Calculated properties

am-InGaZnO4, metal with the most spin at an O vacancy (charge +1) / LAK on r2SCAN geometries (remark: not checked against measurements; a learned potential made the glass; the isotropic part lacks core polarization; such forms are almost never the stable ones; most sites may ionize in a larger cell; some sites ionize in HSE06) / isotropic ¹¹⁵In hyperfine coupling (mean over 24 sites where that is In): 2943 MHz / isotropic ¹¹⁵In HFCC (minimum over 24 sites with In as that atom): 945 MHz / maximum isotropic ¹¹⁵In hyperfine coupling constant among 24 sites where that atom is In: 4790 MHz / scatter (1σ) of the isotropic ¹¹⁵In hyperfine coupling (over 24 sites where that is In): 1112 MHz / isotropic ¹¹⁵In hyperfine coupling (mean over the 16 sites where it's bonded to 4 O): 3299 MHz / isotropic ¹¹⁵In hyperfine coupling (mean over the 8 sites where it's bonded to 5 O): 2230 MHz
hydroxylated α-cristobalite SiO2(101) (single silanols, 4.9 OH/nm²), band of the Hf-Cl stretch of Cl bonded to Hf (2 modes per cell) at the reacting site after the step O-HfCl3* + H2S → O-HfCl2(SH)* + HCl (earlier: HfCl4 binds at O-H and loses Cl as HCl), cell area 1.6 nm² / rev-vdW-DF2 (remark: such values missed their lab check in r2SCAN+rVV10; the product may have lower forms; less sure, as it couples to atoms that were held) / intensity-weighted centroid of the harmonic frequencies: 351 cm-1